Computed values

2H-AlN, titanium incorporated on the aluminum sublattice, charge -1, spin 1, about C3v symmetry, nucleus: Al with 4 N at 1.89 to 1.93 Å, 4.73 Å from the atom with the most spin by DD-PBE0 on HSE06 geometries -> aluminum-27 nuclear quadrupole coupling eQV_zz/h 2.39 MHz, Voronoi spin population of the atom 0.001 electrons